{"compound": "cubic RuPd7", "space_group": "Fm-3m", "system": "neutral V_{Pd} (next to 12 Pd), 32 atoms/cell", "method": "r²SCAN", "density of electronic states g(E) within roughly 0.4 eV on either side of the Fermi level [states/eV per atom]": 1.515}
{"compound": "tetragonal Y4Ag3Zn", "space_group": "P4/mmm", "method": "HSE12s", "density of electronic states g(E) within roughly 0.4 eV on either side of the Fermi level [states/eV per atom]": 0.622}
{"compound": "tetragonal Nb16MoRh15", "space_group": "I4/mmm", "method": "r²SCAN", "density of electronic states g(E) within roughly 0.4 eV on either side of the Fermi level [states/eV per atom]": 0.842}
{"compound": "alpha-elemental tin", "system": "Ru_{Sn}, on 1 of 32 sublattice sites", "method": "HSE", "density of electronic states g(E) within roughly 0.4 eV on either side of the Fermi level [states/eV per atom]": 0.096}
{"compound": "monoclinic Pd5AuAl6", "space_group": "P2/m", "method": "optB88-vdW", "density of electronic states g(E) within roughly 0.4 eV on either side of the Fermi level [states/eV per atom]": 0.276}
{"compound": "TiV2N", "space_group": "P4/nmm", "method": "GGA-PBEsol", "density of electronic states g(E) within roughly 0.4 eV on either side of the Fermi level [states/eV per atom]": 0.804}
{"compound": "orthorhombic Zr2PtPd", "space_group": "Pmn21", "method": "optB86b-vdW", "density of electronic states g(E) within roughly 0.4 eV on either side of the Fermi level [states/eV per atom]": 0.812}
{"compound": "triclinic Zr6Ni2Si5Ge", "space_group": "P1", "system": "far configuration", "method": "DFT-LDA", "density of electronic states g(E) within roughly 0.4 eV on either side of the Fermi level [states/eV per atom]": 0.503}
{"compound": "SrCa2ZnN", "space_group": "P4/mmm", "system": "neutral N interstitial, 30-atom cell", "method": "r²SCAN", "density of electronic states g(E) within roughly 0.4 eV on either side of the Fermi level [states/eV per atom]": 0.589}
{"compound": "tetragonal ordered ZrIn0.5Al0.5", "space_group": "I4/mmm", "system": "Cd_{Al}, on 1 of 8 sublattice sites", "method": "r²SCAN", "density of electronic states g(E) within roughly 0.4 eV on either side of the Fermi level [states/eV per atom]": 0.639}
{"compound": "tetragonal SrZn2GeSi", "space_group": "I4mm", "system": "neutral V_{Si}, 25 atoms/cell", "method": "GGA-PBEsol", "density of electronic states g(E) within roughly 0.4 eV on either side of the Fermi level [states/eV per atom]": 0.249}
{"compound": "tetragonal Sc3Pd2Ni", "space_group": "P4/mmm", "system": "neutral O_{i}, 24 atoms/cell", "method": "r²SCAN", "density of electronic states g(E) within roughly 0.4 eV on either side of the Fermi level [states/eV per atom]": 0.597}